Simulation summary

- (Na, Ga) co-doped layered hexagonal ZnO with 4.17% Na and 4.17% Ga on the cation sites, layers held flat, stress-free, one quasi-random Zn44Na2Ga2O48 cell: r2SCAN+rVV10 ECN of Zn 4.4, average bond distance of Zn to its bonded neighbors 2.024 Å, ECN of Na 4.8, average bond distance of Na to its bonded neighbors 2.204 Å, ECN of Ga 4.8, average bond distance of Ga to its bonded neighbors 1.938 Å